{"formula": "La4O2TeS3", "sg": "Cm", "xc": "r2SCAN+D3(BJ)", "remark": "doubtful: it includes the strain energy of another functional's geometry", "energy of mixing from La2OS2 and La2OTe2 in the Ibam structure [meV/atom]": 44.45}
{"formula": "RhCu2Al4", "sg": "R-3m", "xc": "PBEsol", "bulk modulus [GPa]": 129}
{"formula": "ordered Sn₀.₂₅Ge₀.₃₇₅Si₀.₃₇₅", "sg": "R3m, no. 160", "xc": "PBEsol", "calculated band gap [eV]": 0.0}
{"formula": "hafnium cobalt nitride Hf₂CoN", "sg": "Cmcm, no. 63", "case": "-0.8% [010] uniaxial strain", "xc": "PBEsol", "lowest optical phonon at the zone centre (negative if imaginary) [cm⁻¹]": 54.36}
{"formula": "Zn2P", "sg": "Fm-3m", "xc": "HSE06", "remark": "without LO-TO splitting", "highest zone-center phonon [cm⁻¹]": 166}
{"formula": "AuCoS2", "sg": "R-3m", "xc": "r2SCAN", "remark": "doubtful", "electron effective mass [electron masses]": 0.51}
{"formula": "titanium copper germanide TiCu₂Ge", "sg": "P4/mmm, no. 123", "xc": "HSE06", "elastic Debye temperature [K]": 382.2}
{"formula": "zinc oxide (ZnO)", "sg": "F-43m, no. 216", "case": "-1.6% [110] uniaxial strain", "xc": "CHGNet 0.3.0 (machine-learned potential)", "energy relative to the unstrained cell [meV/atom]": 0.921, "uniaxial stress, positive in tension [GPa]": -1.543}
{"formula": "GaBP₂", "sg": "P3m1, no. 156", "xc": "r2SCAN", "lowest optical phonon at the zone centre (negative if imaginary) [cm⁻¹]": 74.68}
{"formula": "ThSe₂Cl₂", "sg": "C2/m, no. 12", "case": "-3% equibiaxial strain in (001)", "xc": "rVV10", "energy relative to the unstrained cell [meV/atom]": 11.07, "mean in-plane stress, positive in tension [GPa]": -2.052}
{"formula": "intermetallic La₆Cu₃Ni", "sg": "Amm2, no. 38", "case": "+0.5% [010] uniaxial strain", "xc": "r2SCAN", "volume [Å³ per atom]": 27}
{"formula": "potassium tantalum niobium oxide K₂TaNb₅O₁₆", "sg": "P1, no. 1", "xc": "PBEsol", "remark": "doubtful: the cell isn't fully relaxed", "hole mass (harmonic mean over directions) [m_e]": 2.035, "shear modulus (Hill average) [GPa]": 47.25, "Young's modulus (Hill average) [GPa]": 120.8, "Poisson's ratio (Hill average)": 0.278, "longitudinal speed of sound in a polycrystal [km/s]": 5.441}